Hf2Mo (space group I4/mmm, #139) / vdW-DF-cx / DOS within ~0.2 eV of EF: 1.413 states/eV per atom / ⟨vF⟩: 3.246 10⁵ m/s
VMoC (space group P31m, #157) / MS1 / DOS within ~0.2 eV of EF: 0.549 states/eV per atom
RbGaH (space group R-3m, #166), lattice fixed to that of KGaH / OFR2 / DOS within ~0.2 eV of EF: 0.043 states/eV per atom
RuGe2 (space group C2/m), at 10 GPa / WC / DOS within ~0.2 eV of EF: 0.206 states/eV per atom
Pt3TeS5 (space group Cm, #8), +3% uniaxial deformation along [010], cell otherwise fixed / rev-vdW-DF2 / DOS within ~0.2 eV of EF: 0.114 states/eV per atom
HfZrSi2As2 (space group P4mm) / optPBE-vdW (remark: doubtful) / DOS within ~0.2 eV of EF: 0.347 states/eV per atom
DyTi2Co2 (space group I4/mmm, #139), +1.5% uniaxial deformation along [100], cell otherwise fixed / DFT-PBEsol (remark: doubtful) / DOS within ~0.2 eV of EF: 2.417 states/eV per atom / energy relative to the unstrained structure: 2.280 meV atom⁻¹
Ti3Li (space group P4/mmm) / DFT-r2SCAN / DOS within ~0.2 eV of EF: 1.093 states/eV per atom / ⟨vF⟩: 1.729 10⁵ m/s
BaSrSb2As2 (space group Pm, #6) / LDA+U (remark: doubtful) / DOS within ~0.2 eV of EF: 0.301 states/eV per atom
MgScCu4 (space group F-43m), -2% uniaxial strain along [111] / LAK / DOS within ~0.2 eV of EF: 0.482 states/eV per atom
ZrPd2Au (space group I4/mmm, #139) / DFT (LDA) / DOS within ~0.2 eV of EF: 0.319 states/eV per atom / ⟨vF⟩: 5.982 10⁵ m/s
PdNi3Ge2 (space group P4mm, #99) / mBEEF / DOS within ~0.2 eV of EF: 0.196 states/eV per atom
CaCrF6 (space group R-3m, #166) / PBEsol+SOC / DOS within ~0.2 eV of EF: 0.788 states/eV per atom / largest on-site spin moment: 1.917 Bohr magnetons / highest atom-resolved orbital moment mL in absolute value: 0.124 Bohr magnetons
Pd3In (space group Pm-3m, #221) / PBEsol+SOC / DOS within ~0.2 eV of EF: 0.810 states/eV per atom
D03 Mg3La / optB88-vdW / DOS within ~0.2 eV of EF: 0.523 states/eV per atom / ⟨vF⟩: 5.361 10⁵ m/s
PtZn3 (space group P6_3/mmc, #194) / optB86b-vdW / DOS within ~0.2 eV of EF: 0.309 states/eV per atom